Formula, Symmetry, Functional, Result
1T-PtSSe, -, PBEsol, computed electronic band gap 0.0 eV
tetragonal Sr4As2O, I4/mmm, HSE06@PBE, "computed direct gap Eg,dir 2.050 eV"